| crystal | symmetry | case | method | remark | result |
|---|---|---|---|---|---|
| H-covered Si(111) with one adatom bound to each topmost Si | - | etch step (*Si)SiHCl2 + HF(g) → *SiH + SiHCl2F(g) (HF breaking the last Si-Si back bond), 1.15 nm² cell | r2SCAN+rVV10 | - | ZPE correction to E<sub>a</sub> (adsorbed state → TS) -0.11 eV; zero-point energy difference, transition state minus isolated reactants -0.06 eV; zero-point contribution to the adsorption energy of the reactant 0.05 eV; change in zero-point energy from isolated reactants to isolated products 0.02 eV |
| Ir | Fm-3m | substitutional Al-Al pair on Ir sites, 108-site supercell, 4.72 Å apart, on lattice sites 4.72 Å apart, sharing 2 host neighbours | DFT (r2SCAN) | this method missed its lab check on indium's pairs in Cu and Ag | binding energy of the complex (positive if association is favoured) -0.063 eV |
| 2-atom Rh cluster on TiN(111), with a full layer of O in the places of the next N, and H on one O in three | - | - | r2SCAN+rVV10 | an idealized termination; this method missed its lab check; reactions weren't searched for, so a lower one may exist | energy of a surface-bond-breaking form relative to the ground-state intact form -2.60 eV |
| gas-phase dissociative ionization e⁻ + SnMe3(GeH3) → SnMe2(GeH3) + CH3⁺ + 2 e⁻ | - | - | ωB97M-V//ωB97X-D3(BJ) | not checked against measurements | 0 K thermochemical threshold energy 12.65 eV |
| aqueous cleavage of the Si-B bond of SiH2(OH)-BH3⁻ (a cluster model of boron-doped silicon) by F⁻ | - | 3 further explicit waters, etchant at 1 mol/L, direct path with no adduct | r2SCAN-D4/SMD//B3LYP-D4 | this method missed its lab check; continuum solvation is poor at so high a charge | reactant-complex free energy at 25 °C, referenced to the free reactants 19.0 kJ/mol; G<sub>rel</sub> of the first TS (H transfer) at 25 °C, referenced to the free reactants 132.0 kJ/mol; Gibbs free energy of the intermediate (bond intact) relative to the separated reactants at 25 °C 64.0 kJ/mol; Gibbs energy of the second transition state relative to the separated reactants (Si-F forms and Si-B breaks, 25 °C) 80.6 kJ/mol; relative Gibbs energy of the post-reaction complex (25 °C, separated reactants as zero) -62.2 kJ/mol |
| amorphous In-Ga-Zn oxide (In:Ga:Zn = 4:1:1) | - | O atom (bonded to 3 In and 1 Zn; 2.96 Å from the defect) at an O vacancy holding two H (charge 0; as two H on metals; the missing O was bonded to 2 In, 1 Ga and 1 Zn; nearest metals Ga at 2.0 Å, In at 2.4 Å, Zn at 2.4 Å, In at 2.5 Å and In at 3.2 Å) | LAK on r2SCAN geometries | such values missed their lab check; a learned potential made the glass | ¹⁷O quadrupolar coupling constant C_Q 1.57 MHz |
| amorphous ternary oxide containing indium and gallium in a mole ratio of 1 to 1 | - | In atom (bonded to 6 O at 2.10 to 2.38 Å), defect-free, quenched sample 3 | LAK on r2SCAN geometries | such values missed their lab check, which had only other elements; a learned potential made the glass | quadrupole coupling constant C_Q of ¹¹⁵In -189 MHz |
| *CH<sub>3</sub>NHCCH → *CH<sub>3</sub>NCCH + *H on the Al/Co-terminated CoAl(110) facet | - | - | r2SCAN+rVV10//rev-vdW-DF2 | the same calculation in rev-vdW-DF2 missed its lab check; the slab's lower magnetic state isn't used | forward barrier E<sub>a</sub>,fwd, referenced to the adsorbed reactant 0.86 eV; transition-state level on the energy profile, with the gas-phase reactant as zero -2.85 eV |
| elementary step NHNH* + * → NHN* + H* on Ni(111) | - | - | harmonic transition-state theory on RPBE//rev-vdW-DF2 | - | log₁₀ of the forward rate constant k<sub>f</sub> (s⁻¹) at 200 °C 4.5; log₁₀ of the forward rate constant k<sub>f</sub> (s⁻¹) at 300 °C 6.0; log₁₀ of the forward rate constant k<sub>f</sub> (s⁻¹) at 400 °C 7.2; log10 of the reverse rate constant in s⁻¹ at 300 °C, per site at unit coverages 1.4; log10 of the probability of reaction per surface impingement from the gas at 300 °C -3.4 |
| zircon-type HfSiO<sub>4</sub> | - | Hf vacancy, in its lowest form at each charge | DFT (r2SCAN) | a doubtful state; not checked against measurements | lowest principal elastic dipole moment at charge -4 and E<sub>F</sub> = E<sub>v</sub> (positive sign: defect expands the lattice) 17.1 eV; middle principal elastic dipole moment at charge -4, Fermi level at VBM (sign convention: positive expands the crystal) 17.1 eV; highest elastic dipole principal value for the defect with charge -4, Fermi level at the top of the valence band (expansion positive) 26.7 eV |
| α-CaF<sub>2</sub> | - | Ge-for-Ca substitution | r2SCAN with HSE06 band edges | a charge may not be stable; such peaks were too low in GaN | peak photon energy emitted if hole capture by the -1 charge state is radiative 5.45 eV |
| an isolated pair of neutral Zn and La atoms | - | lowest electronic state found, the interaction energy over the bare nuclei's repulsion | scalar-relativistic r2SCAN | not checked against measurements | screening function at r = 0.7 Å 0.0219; screening function at r = 0.8 Å 0.0148; screening function at r = 0.9 Å 0.0100 |
| chlorine transfer from adsorbed CH<sub>3</sub>Cl to the Si-terminated TiSi(210) surface (b < c < a setting) to form adsorbed CH<sub>3</sub> | - | - | harmonic transition-state theory on rev-vdW-DF2 | this method missed its lab check on barriers | log₁₀ of the forward rate constant k<sub>f</sub> (s⁻¹) at 200 °C 3.1; log₁₀ of the forward rate constant k<sub>f</sub> (s⁻¹) at 300 °C 4.8; log₁₀ of the forward rate constant k<sub>f</sub> (s⁻¹) at 400 °C 6.0; log10 of the reverse rate constant in s⁻¹ at 300 °C, per site at unit coverages -5.2; log10 of the probability of reaction per surface impingement from the gas at 300 °C -4.5 |
| Ti_Ir in IrSi(011) (Si-terminated, site depth 3.5 Å) | - | axes b < a < c | BEEF-vdW on rescaled rev-vdW-DF2 geometries | the same calculation in rev-vdW-DF2 missed its lab check on pure metals | substitutional formation energy E<sub>form</sub> (Ti supplied by solid titanium, Ir removed to solid iridium) 0.02 eV |
| polar orthorhombic (Pca21) ZrO<sub>2</sub> with Ga on 6.25% of the cation sites and compensating vacancies on 1.56% of the O sites | - | (001) film at -3% biaxial strain, one quasi-random Zr30Ga2O63 cell, single domain, axis 1 the long one and 3 along the polarization as counted from fluorite | r2SCAN+rVV10 | not checked against measurements | e<sub>31</sub> 0.23 C/m2; e<sub>32</sub> -2.20 C/m2; e<sub>15</sub> 0.15 C/m2; e<sub>24</sub> 1.09 C/m2 |
| Mo(s) formation from Mo(CH<sub>2</sub>CHCH<sub>2</sub>)<sub>4</sub>(g) and 6 N<sub>2</sub>H<sub>4</sub>(g) with 12 HCN(g) and 16 H<sub>2</sub>(g) as by-products | - | - | rev-vdW-DF2 | this method missed its lab check, putting depositions too far uphill | reaction energy without zero-point or thermal corrections 13.72 eV; free energy change of the reaction at 200 °C, 1 bar of each gas -4.62 eV; free energy change of the reaction at 300 °C, 1 bar of each gas -7.56 eV; free energy change of the reaction at 400 °C, 1 bar of each gas -10.55 eV |
| bulk solid phase of LaF<sub>3</sub> | P-3c1 | etch reaction LaF3(s) + 2 HCl(g) → LaFCl2(g) + 2 HF(g) | ωB97M-V//r2SCAN+rVV10 | only r2SCAN+rVV10 has a lab check's verdict | overall reaction energy per atom removed 4.77 eV |
| Langmuir–Hinshelwood step cyclo[C(CHCH)CHCHCHCH](a) + O(a) → cyclo[C(CHC)CHCHCHCH](a) + OH(a) over Ru(0001) | - | - | harmonic transition-state theory on r2SCAN+rVV10//rev-vdW-DF2 | the same calculation in rev-vdW-DF2 missed its lab check on barriers | log10(k<sub>f</sub>/s⁻¹) at 200 °C, per site at unit coverages -2.1; log10(k<sub>f</sub>/s⁻¹) at 300 °C, per site at unit coverages 0.7; log10(k<sub>f</sub>/s⁻¹) at 400 °C, per site at unit coverages 2.6; log10 of the reverse rate constant in s⁻¹ at 300 °C, per site at unit coverages 4.6 |
| hydroxylated anatase TiO<sub>2</sub>(001) with 4.7 terminal OH/nm² | - | etch step *Ti + *OH + HBr(g) → *Ti-Br + H2O(g) (HBr turning OH into H2O), 1.28 nm² cell | rev-vdW-DF2//r2SCAN+rVV10 | not checked against measurements | adsorption energy before reaction (negative if bound) -0.41 eV; net reaction energy including product desorption, relative to the separated reactants 1.13 eV; E(adsorbed products) − E(separated reactants) -0.51 eV |
| Co(0001) with adsorbed CH<sub>3</sub>NCH<sub>2</sub> | - | - | rev-vdW-DF2 | this method missed its lab check on binding energies | harmonic Gibbs free energy of adsorption at 10 Pa and 200 °C -0.18 eV; harmonic Gibbs free energy of adsorption at 10 Pa and 300 °C 0.10 eV; harmonic Gibbs free energy of adsorption at 10 Pa and 400 °C 0.37 eV |
| diffusion of the Co vacancy in bulk B20 CoSi | - | - | RPBE | the same calculation in r2SCAN missed its lab check; the saddle's electronic state is unsure | E<sub>m</sub> 3.02 eV |
| non-crystalline In–Ga–Zn oxide with [In]:[Ga]:[Zn] = 2:1:3 | - | O atom (bonded to 1 In and 2 Zn; to 1 In, 1 Ga and 2 Zn without the defect; 3.82 Å from the defect) at an O vacancy holding one H (charge -1; as H on metal; the missing O was bonded to 1 In, 1 Ga and 2 Zn; nearest metals In at 1.9 Å, Ga at 1.9 Å, Zn at 2.4 Å, Zn at 2.4 Å and Zn at 3.4 Å) | DFT (r2SCAN) | not checked against measurements; a learned potential made the glass; it may ionize in a larger cell; metals trap two of the electrons, and in HSE06 such forms are almost never as stable as charge +1; without the cell's charged background, about 0.2 eV higher per unit of positive charge; with the core hole its sign may differ | initial-state O 1s core-level binding energy shift relative to the O average in the defect-free film -0.96 eV; ΔE<sub>B</sub>(O 1s, initial state) with respect to the same site in the defect-free cell -0.43 eV |
| an isolated pair of neutral Cr and Mn atoms | - | lowest electronic state found, spin-unrestricted | scalar-relativistic r2SCAN | - | number of excess majority-spin electrons at a distance of 0.6 Å 1; number of excess majority-spin electrons at a distance of 0.7 Å 1; number of excess majority-spin electrons at a distance of 0.8 Å 1; number of excess majority-spin electrons at a distance of 0.9 Å 1; number of excess majority-spin electrons at a distance of 1 Å 1; number of excess majority-spin electrons at a distance of 1.1 Å 1 |
| methyl-terminated OSG (SiCOH) with Me/Si = 1.0 (Si<sub>22</sub>C<sub>22</sub>O<sub>33</sub>H<sub>66</sub> cell) | - | reaction Si-O + HF → Si-F + H-O of one molecule with one Si-O bond, mean over 3 typical bonds | r2SCAN on r2SCAN+rVV10 geometries | barely checked against measurements; the glass is a bond-switching model; probably about 0.2 eV too low, to judge by coupled cluster on molecules; at some sites a higher saddle may lie on the way | energy of the activated complex relative to the free gas and the bare glass 0.99 eV; transition-state energy above the molecule's lowest state beside the bond 1.27 eV |
| gaseous Ta(tBu)Cl4⁺ | - | doublet, cation of: (tert-butyl)tetrachlorotantalum | ωB97X-D3(BJ) | - | central atom–ligand distance d(Ta–C) 2.834 Å; central atom–ligand distance d(Ta–Cl) 2.226 Å; minimum bond angle θ(C–Ta–Cl) 81 °; θ<sub>max</sub>(C–Ta–Cl) 180 °; narrowest Cl–Ta–Cl angle 98 °; max. bond angle Cl-Ta-Cl 118 ° |
| splitting of chemisorbed CH<sub>3</sub>I into adsorbed CH<sub>3</sub> and an iodine adatom on Si-terminated NiSi<sub>2</sub>(111) | - | - | r2SCAN+rVV10//rev-vdW-DF2 | the same calculation in rev-vdW-DF2 missed its lab check | forward barrier E<sub>a</sub>,fwd, referenced to the adsorbed reactant 0.60 eV; transition-state level on the energy profile, with the gas-phase reactant as zero 0.20 eV |
| wurtzite Ga0.75Sc0.25N with Gd on 12.5% of the cation sites | - | stress-free, one quasi-random Ga30Sc12Gd6N48 cell | DFT (PBEsol) | not checked against measurements | unit-cell parameter a 3.365 Å; cell length c 5.204 Å |
| organosilicate glass (SiCOH) with one methyl group to three Si (modelled as Si30C10O55H30) | - | one triplet O2 molecule, at one cell's lowest site, centred 2.65 Å from the nearest atom of the undisturbed glass, closest contact O to H 2.66 Å, at rest | r2SCAN+rVV10 | the glass is a bond-switching model; the search can miss sites where the gas takes an electron or reacts | QTAIM charge of the molecule -0.02 e; guest-to-free-molecule spin moment ratio 0.99; separation of the bonded atoms in the molecule 1.224 Å; maximum displacement d<sub>max</sub> of any glass atom 0.09 Å; strain energy of the glass network 0.00 eV |
| AlH<sub>2</sub>(CH<sub>3</sub>) adspecies on the Al termination of Al<sub>3</sub>Ta(110) | - | - | r2SCAN+rVV10//rev-vdW-DF2 | the same calculation in rev-vdW-DF2 missed its lab check on binding energies | harmonic Gibbs free energy of adsorption at 10 Pa and 200 °C -1.10 eV; harmonic Gibbs free energy of adsorption at 10 Pa and 300 °C -0.83 eV; harmonic Gibbs free energy of adsorption at 10 Pa and 400 °C -0.56 eV |
| diamond-cubic Ge | Fd-3m | Pt on Ge's site, net spin 1 μB at charge +1 and 0 μB at charge 0 | DFT (r2SCAN) | the spin is unsure; such barriers missed their lab check, and real ones can be far lower | classical barrier for hole capture at charge state 0 (configuration-coordinate diagram) 0.01 eV |
| tetragonal (P42/nmc) ZrO2 with Sn on 3.12% of the cation sites | - | stress-free, one quasi-random Zr31SnO64 cell | r2SCAN+rVV10 | - | mass density 6.128 g/cm3; effective polar-mode frequency 203 cm⁻¹ |
| amorphous ternary oxide containing indium and zinc in a mole ratio of 1 to 1 | - | In atom (bonded to 5 O and 1 H; to 6 O without the defect; 2.01 Å from the defect) at an O vacancy holding two H (charge +2; as one H on metal and a hydroxyl; the missing O was bonded to 4 In; nearest metals In at 2.0 Å, In at 2.1 Å, In at 2.4 Å, In at 2.6 Å and In at 3.5 Å) | DFT (r2SCAN) | such values missed their lab check, which had only other elements; a learned potential made the glass; the sign means little, as η is near 1 | quadrupole coupling constant C_Q of ¹¹⁵In 95 MHz; asymmetry parameter of the nuclear quadrupole interaction 0.93 |